{"formula": "Ga4CuV2", "sg": "P4/mbm, tetragonal", "case": "(001) facet", "xc": "r2SCAN", "surface energy γ [J/m2]": 1.69}
{"formula": "VTi2HfO6", "sg": "R3, rhombohedral", "case": "(11-23) facet", "xc": "r2SCAN", "surface energy γ [J/m2]": 1.49}
{"formula": "Ga3Li3N4", "sg": "I-42m, tetragonal", "case": "(110) facet", "xc": "r2SCAN", "surface energy γ [J/m2]": 0.83}
{"formula": "AcSi2", "sg": "P6/mmm, hexagonal", "case": "(10-11) facet", "xc": "PBEsol", "surface energy γ [J/m2]": 0.78}